First-principles data

pristine Ru(0001), reaction RuO4 → RuO3* + O* at a full inhibitor layer of benzotriazole (bound by benzotriazole → C6H5N3*; 1.9 per nm²), simulation cell cross-section 1.57 nm² | optB88-vdW//r2SCAN+rVV10 (remark: not checked against measurements) | reaction energy before product desorption, relative to the separated reactants -4.35 eV
MoF5(ads) → MoF4(ads) + F(ads) on the Mo(110) surface | r2SCAN+rVV10//rev-vdW-DF2 (remark: this method puts whole depositions too far uphill) | reaction energy for separately adsorbed reactants and products -0.60 eV
normal-density amorphous SiO2 generated by bond switching, reaction Si-O + NH3 → Si-NH2 + H-O of one molecule with one Si-O bond, for one representative 1.61 Å Si–O bond, attacked Si coordinated by 4 O, leaving O by 2 Si, Si–O–Si angle 132° | r2SCAN+rVV10 (remark: this method missed its lab check on reaction energies; the glass is a bond-switching model; the attacked bond doesn't fully break) | ΔE_rxn (vs. free molecule + empty glass, negative = favourable) 1.33 eV